First-principles data

BLYP gives LaTlSeTe (space group R3m) a lowest optical phonon at the zone centre (negative if imaginary) of 32.71 cm⁻¹. PET-OMat-S (machine-learned potential) predicts that CoCu2Al4 (space group Cmmm) has a lowest optical phonon at the zone centre (negative if imaginary) of 104.9 cm⁻¹. PBEsol predicts that Cu2MnGeSe4 (space group I-42m) has a lowest optical phonon at the zone centre (negative if imaginary) of 54.15 cm⁻¹. PET-OMat-S (machine-learned potential) gives Hf5Co (space group Cmmm) a lowest optical phonon at the zone centre (negative if imaginary) of -61.19 cm⁻¹. PBEsol gives RbCoO6Cl (space group P312) a lowest optical phonon at the zone centre (negative if imaginary) of 68.35 cm⁻¹. SevenNet-0 (machine-learned potential) predicts that Mg3S2Te (space group P63mc) has a lowest optical phonon at the zone centre (negative if imaginary) of 29.37 cm⁻¹. HSE06 gives IrNi2Si4 (space group R-3m) a lowest optical phonon at the zone centre (negative if imaginary) of 91.82 cm⁻¹. PET-OMat-S (machine-learned potential) predicts that Mn4CoGa (space group C2/m) has a lowest optical phonon at the zone centre (negative if imaginary) of 148.6 cm⁻¹. PBEsol gives SrGe2Te3 (space group P-3m1) a lowest optical phonon at the zone centre (negative if imaginary) of 31.09 cm⁻¹. MACE-MPA-0 (machine-learned potential) predicts that Y3AsO6 (space group R-3) has a lowest optical phonon at the zone centre (negative if imaginary) of -215.4 cm⁻¹. Stillinger-Weber (force field) predicts that Cd5Hg2S7 (space group R3m) has a lowest optical phonon at the zone centre (negative if imaginary) of 32.14 cm⁻¹. PBEsol gives Sn3SeTe2 (space group P-3m1) a lowest optical phonon at the zone centre (negative if imaginary) of 27.81 cm⁻¹. PET-OMat-S (machine-learned potential) predicts that Zn2Pb3S3Se2 (space group Imm2) has a lowest optical phonon at the zone centre (negative if imaginary) of -122.9 cm⁻¹. PET-OMAD-S (machine-learned potential) predicts that Ga5AlP4Sb2 (space group P3m1) has a lowest optical phonon at the zone centre (negative if imaginary) of 29.90 cm⁻¹. PET-OMat-S (machine-learned potential) predicts that Co2AuSn (space group P4/mmm) (-2% biaxial strain in the (100) plane) has a lowest optical phonon at the zone centre (negative if imaginary) of 85.88 cm⁻¹. optB88-vdW gives LiNCO (space group R3m) a lowest optical phonon at the zone centre (negative if imaginary) of 76.59 cm⁻¹. PET-OMat-S (machine-learned potential) predicts that AuSnBi (space group P-43m) has a lowest optical phonon at the zone centre (negative if imaginary) of 38.65 cm⁻¹. PET-OMAD-S (machine-learned potential) predicts that α-Mg2V2O7 (space group P21/c) (-1% uniaxial strain along [010]) has a lowest optical phonon at the zone centre (negative if imaginary) of 110.9 cm⁻¹. PET-MAD-S 1.6 (machine-learned potential) gives SnGe5Se5Te (space group P3m1) a lowest optical phonon at the zone centre (negative if imaginary) of 30.38 cm⁻¹. r2SCAN+D3(BJ) gives CsScH2P2O8 (space group P21/c) (+3% uniaxial strain along [100]) a lowest optical phonon at the zone centre (negative if imaginary) of 37.38 cm⁻¹, a mean electronic relative permittivity of 2.734 and a long-wavelength refractive index (mean over directions) of 1.654. SevenNet-0 (machine-learned potential) predicts that triiron tetraselenide (space group Fd-3m) (remark: not the ground state) has a lowest optical phonon at the zone centre (negative if imaginary) of 38.83 cm⁻¹. LDA gives HfTa (space group Pm-3m) (-2.25% biaxial strain in the (001) plane, other dimensions held) a lowest optical phonon at the zone centre (negative if imaginary) of 157.8 cm⁻¹. MACE-MPA-0 (machine-learned potential) gives Y2Ni2Si (space group Immm) a lowest optical phonon at the zone centre (negative if imaginary) of 122.7 cm⁻¹. PET-OMat-S (machine-learned potential) gives La3RhSe2 (space group I4/mmm) a lowest optical phonon at the zone centre (negative if imaginary) of 52.65 cm⁻¹. PBEsol predicts that TaNb2MoCo8 (space group P3m1) has a lowest optical phonon at the zone centre (negative if imaginary) of 57.82 cm⁻¹. PET-OMat-S (machine-learned potential) predicts that NaLaTl2I6 (space group R3) has a lowest optical phonon at the zone centre (negative if imaginary) of 26.93 cm⁻¹. r2SCAN predicts that Ga8Te3Se (space group Amm2) has a lowest optical phonon at the zone centre (negative if imaginary) of -74.25 cm⁻¹. HSE06 gives HgCu5 (space group P-62m) a lowest optical phonon at the zone centre (negative if imaginary) of 89.51 cm⁻¹. HSE06 predicts that UCr2 (space group Fd-3m) has a lowest optical phonon at the zone centre (negative if imaginary) of 33.33 cm⁻¹. r2SCAN+D3(BJ) gives C2H6O6 (space group P21/c) (at 3 GPa) a lowest optical phonon at the zone centre (negative if imaginary) of 67.36 cm⁻¹. PET-OMat-S (machine-learned potential) gives Mg3Pt3Ga2 (space group Immm) a lowest optical phonon at the zone centre (negative if imaginary) of 60.98 cm⁻¹. MACE-MPA-0 (machine-learned potential) gives Ce3LuTe2SeS (space group Pm) a lowest optical phonon at the zone centre (negative if imaginary) of 56.96 cm⁻¹.